First-principles data

vacant O site with 2 N occupying 2 adjacent O sites, near the amorphous Al2O3/amorphous In3GaZn2O8 interface, a-In3GaZn2O8 side of interface 1, d = 0.4 Å; TASK (remark: one site in one model; shallow levels aren't counted; involves a charge at which two N have bonded as N2 or its anion; includes a wider rearrangement of the stack); preferred charge state for a Fermi level at the valence band top of amorphous In3GaZn2O8 6 e
O vacancy with added N near the amorphous HfO2/amorphous In3GaZn2O8 interface, a-In3GaZn2O8 side of interface 1, d = 6.4 Å; TASK (remark: one site in one model; shallow levels aren't counted; the defect moves or rebonds away from this site; includes a wider rearrangement of the stack; a more oxidized form may be more stable; its depth differs with its charge); preferred charge state for a Fermi level at the valence band top of amorphous In3GaZn2O8 5 e